Simulation summary

compound & space group & system & experiment & functional & result \\
\hline
Mg4VN4 (magnesium vanadium nitride) & P-43m & (110)-plane biaxial strain: +2.4% & - & DFT-PBEsol & magnetic moment per atom 0.11 μB per atom \\
ThCr2Si2-type BaRu2As2 & - & - & - & DFT-r2SCAN & lowest q = 0 optical phonon frequency ν_opt (minus sign if imaginary) 76.23 cm-1 \\
TiO2 (titanium oxide) & P6222 & (10-10)-plane biaxial strain: +1% & unstrained TiO2 (phase not stated): static permittivity 100 (same at 1 MHz) & DFT-PBE & static dielectric constant ε0 8.7 \\
orthorhombic BaTiO3 & - & (010)-plane biaxial strain: -0.75% & BaTiO3 (perovskite): band gap 3.2 eV (approximate, undoped) & DFT-PBEsol & calculated E_gap 2.06 eV \\
TaVN2 (tantalum vanadium nitride) & P-6 & at p = 1.5 GPa & - & DFT (LDA) & near-Fermi-level density of states (DOS, window half-width ≈ 0.4 eV) 0.219 states/eV per atom \\
magnesite (MgCO3) & R-3c & - & - & GW (G0W0@PBE) & calculated E_gap 8.26 eV \\
In4GaAlP6 (indium gallium aluminum phosphide) & Cm & [100] axis strained uniaxially by +1.5% & - & DFT-r2SCAN & harmonic mean of the directional hole effective masses 0.216 m0 \\
Pb2HfZrO6 & P4mm & +1.6% biaxial strain in the (110) plane & - & DFT-PBEsol & mean atomic volume 14.5 Å³/atom \\